Calculated properties

AlNiCu2S4 (#111), neutral Cu vacancy
functional: r2SCAN
vacancy-induced change in total magnetic moment: 0.15 Bohr magnetons

AlCo4Mn3 (#139), neutral Co vacancy
functional: r2SCAN
vacancy-induced change in total magnetic moment: 3.3 Bohr magnetons

Li2GaAlO4 (R-3m), neutral Ga vacancy
functional: r2SCAN
vacancy-induced change in total magnetic moment: 3 Bohr magnetons

cubic NiO, neutral Ni vacancy
functional: r2SCAN+U
vacancy-induced change in total magnetic moment: 0.00 Bohr magnetons

OsCdK2O6 (#225), neutral O vacancy
functional: r2SCAN
vacancy-induced change in total magnetic moment: 1.99 Bohr magnetons

Ta2Hg2O7 (#227), neutral O vacancy
functional: HSE06
vacancy-induced change in total magnetic moment: 0.00 Bohr magnetons

IrSiS (#14), neutral Ir vacancy
functional: r2SCANh
vacancy-induced change in total magnetic moment: 1 Bohr magnetons

W3Ba4TeO16 (#81), neutral O vacancy
functional: r2SCAN
vacancy-induced change in total magnetic moment: 0.00 Bohr magnetons

NbBe3N3 (#187), neutral N vacancy
functional: r2SCAN
vacancy-induced change in total magnetic moment: 1 Bohr magnetons

KLiCa2Mg2Mn2V2P6O24 (#1), neutral Mn vacancy
functional: r2SCAN+U
vacancy-induced change in total magnetic moment: -3 Bohr magnetons

Nb5Hf11N16 (#107), neutral N vacancy
functional: r2SCAN
vacancy-induced change in total magnetic moment: 0.00 Bohr magnetons

Pd3Ni3Mo2W (#57), neutral Ni vacancy
functional: r2SCAN
vacancy-induced change in total magnetic moment: 0.00 Bohr magnetons

Ca8As2S5 (#36), neutral S vacancy
functional: r2SCAN
vacancy-induced change in total magnetic moment: 0.00 Bohr magnetons

BiK2SbTe4 (#166), neutral Sb vacancy
functional: r2SCAN+rVV10
vacancy-induced change in total magnetic moment: 1 Bohr magnetons

Al3ScCo2O8 (#212), neutral O vacancy
functional: r2SCAN+U
vacancy-induced change in total magnetic moment: 0.00 Bohr magnetons

Ni2MgO3 (#71), neutral Ni vacancy
functional: r2SCAN+U
vacancy-induced change in total magnetic moment: 0.00 Bohr magnetons

Ba5Bi2Te2 (Cmcm), neutral Te vacancy
functional: r2SCAN+rVV10
vacancy-induced change in total magnetic moment: 0.60 Bohr magnetons

ZrSi2N4 (P-3m1), neutral N vacancy
functional: r2SCAN
vacancy-induced change in total magnetic moment: 1.06 Bohr magnetons

Ga2Ca8As2Se7 (#164), neutral Se vacancy
functional: r2SCAN+rVV10
vacancy-induced change in total magnetic moment: 0.00 Bohr magnetons

Pt2Ni4W3 (#11), neutral Ni vacancy
functional: r2SCAN
vacancy-induced change in total magnetic moment: 0.00 Bohr magnetons

WAgO3 (#221), neutral O vacancy
functional: r2SCAN
vacancy-induced change in total magnetic moment: 0.00 Bohr magnetons

Sn2In3Cu3Pt2Hf5 (#8), neutral Cu vacancy
functional: r2SCAN
vacancy-induced change in total magnetic moment: 0.00 Bohr magnetons

TiFeSr2O6 (#123), neutral O vacancy
functional: r2SCAN+U
vacancy-induced change in total magnetic moment: 1.92 Bohr magnetons

Ag3NaO4 (#47), neutral O vacancy
functional: r2SCAN
vacancy-induced change in total magnetic moment: 0.00 Bohr magnetons